Simulation summary

## Li3YSc2Se6 in C2/m, #12
r²SCAN shifted to the HSE06 gap results
computed offset of the absorption onset above the band gap: 0.87 eV
energy at which direct absorption first reaches 10 per micrometre: 3.17 eV
α at 589 nm (direct transitions only): 0.00 per μm
limiting efficiency of a 0.5-micrometre-thick solar cell based on the direct absorption spectrum: 2.9 %

## C12H12N2O3S in P-1, #2
r²SCAN+rVV10 shifted to the HSE06 gap results
computed offset of the absorption onset above the band gap: 0.01 eV
energy at which direct absorption first reaches 10 per micrometre: 4.00 eV
α at 589 nm (direct transitions only): 0.00 per μm
limiting efficiency of a 0.5-micrometre-thick solar cell based on the direct absorption spectrum: 9.6 %

## Sr5Ca3Mn3Ti5O24 in P1, #1
r²SCAN+U shifted to the HSE06 gap results
computed offset of the absorption onset above the band gap: 0.30 eV
energy at which direct absorption first reaches 10 per micrometre: 3.03 eV
α at 589 nm (direct transitions only): 0.00 per μm
limiting efficiency of a 0.5-micrometre-thick solar cell based on the direct absorption spectrum: 10.1 %

## C13H19N3S2 in P-1, #2
r²SCAN+rVV10 shifted to the HSE06 gap results
computed offset of the absorption onset above the band gap: 0.07 eV
energy at which direct absorption first reaches 10 per micrometre: 2.72 eV
α at 589 nm (direct transitions only): 0.00 per μm
limiting efficiency of a 0.5-micrometre-thick solar cell based on the direct absorption spectrum: 6.6 %

## Cu2Al2TeSe3 in C2
r²SCAN shifted to the HSE06 gap results
computed offset of the absorption onset above the band gap: 0.14 eV
energy at which direct absorption first reaches 10 per micrometre: 3.31 eV
α at 589 nm (direct transitions only): 0.22 per μm
limiting efficiency of a 0.5-micrometre-thick solar cell based on the direct absorption spectrum: 17.0 %

## ordered Mg0.2Cd0.8O in I-4, #82
r²SCAN shifted to the HSE06 gap results
computed offset of the absorption onset above the band gap: 0.01 eV
energy at which direct absorption first reaches 10 per micrometre: 2.23 eV
α at 589 nm (direct transitions only): 9.2 per μm
limiting efficiency of a 0.5-micrometre-thick solar cell based on the direct absorption spectrum: 29.7 %

## Rb2Gd2TeS3 in P3m1, #156
r²SCAN+rVV10 shifted to the HSE06 gap results
computed offset of the absorption onset above the band gap: 0.68 eV
energy at which direct absorption first reaches 10 per micrometre: 2.66 eV
α at 589 nm (direct transitions only): 0.31 per μm
limiting efficiency of a 0.5-micrometre-thick solar cell based on the direct absorption spectrum: 13.6 %

## HgMnGa4Se8 in C2, #5
r²SCAN+rVV10 shifted to the HSE06 gap results
computed offset of the absorption onset above the band gap: 0.05 eV
energy at which direct absorption first reaches 10 per micrometre: 3.08 eV
α at 589 nm (direct transitions only): 0.00 per μm
limiting efficiency of a 0.5-micrometre-thick solar cell based on the direct absorption spectrum: 17.6 %

## Pb2Te3 in C2/c
r²SCAN+rVV10 shifted to the HSE06 gap results
computed offset of the absorption onset above the band gap: 0.06 eV
energy at which direct absorption first reaches 10 per micrometre: 1.54 eV
α at 589 nm (direct transitions only): 46 per μm
limiting efficiency of a 0.5-micrometre-thick solar cell based on the direct absorption spectrum: 24.9 %

## Rb2AsP2 in Fmmm
r²SCAN+rVV10 shifted to the HSE06 gap results
computed offset of the absorption onset above the band gap: 0.33 eV
energy at which direct absorption first reaches 10 per micrometre: 1.75 eV
α at 589 nm (direct transitions only): 20 per μm
limiting efficiency of a 0.5-micrometre-thick solar cell based on the direct absorption spectrum: 23.7 %

## Cs2Ag2TiS4 in P42/mcm, #132
r²SCAN+rVV10 shifted to the HSE06 gap results
computed offset of the absorption onset above the band gap: 0.62 eV
energy at which direct absorption first reaches 10 per micrometre: 3.43 eV
α at 589 nm (direct transitions only): 0.00 per μm
limiting efficiency of a 0.5-micrometre-thick solar cell based on the direct absorption spectrum: 3.7 %

## MgNiPuO6 in C2/c, #15
r²SCAN+U shifted to the HSE06 gap results
computed offset of the absorption onset above the band gap: 0.19 eV
energy at which direct absorption first reaches 10 per micrometre: 2.81 eV
α at 589 nm (direct transitions only): 0.00 per μm
limiting efficiency of a 0.5-micrometre-thick solar cell based on the direct absorption spectrum: 11.9 %

## ordered InBr0.6Cl0.4 in C2/m, #12
r²SCAN+rVV10 shifted to the HSE06 gap results
computed offset of the absorption onset above the band gap: 0.03 eV
energy at which direct absorption first reaches 10 per micrometre: 2.86 eV
α at 589 nm (direct transitions only): 5.9 per μm
limiting efficiency of a 0.5-micrometre-thick solar cell based on the direct absorption spectrum: 31.0 %

## FePtSb6 in C2/m
r²SCAN shifted to the HSE06 gap with spin–orbit coupling results
computed offset of the absorption onset above the band gap: 0.07 eV
energy at which direct absorption first reaches 10 per micrometre: 1.44 eV
α at 589 nm (direct transitions only): 45 per μm
limiting efficiency of a 0.5-micrometre-thick solar cell based on the direct absorption spectrum: 10.3 %

## K2DyTmSe4 in P2/m, #10
r²SCAN+rVV10 shifted to the HSE06 gap results
remark: 4f levels left out
computed offset of the absorption onset above the band gap: 0.83 eV
energy at which direct absorption first reaches 10 per micrometre: 3.65 eV
α at 589 nm (direct transitions only): 0.00 per μm
limiting efficiency of a 0.5-micrometre-thick solar cell based on the direct absorption spectrum: 1.0 %

## CsLiPuS3 in P21/m, #11
r²SCAN+rVV10 shifted to the HSE06 gap results
computed offset of the absorption onset above the band gap: 0.04 eV
energy at which direct absorption first reaches 10 per micrometre: 2.63 eV
α at 589 nm (direct transitions only): 5.5 per μm
limiting efficiency of a 0.5-micrometre-thick solar cell based on the direct absorption spectrum: 26.1 %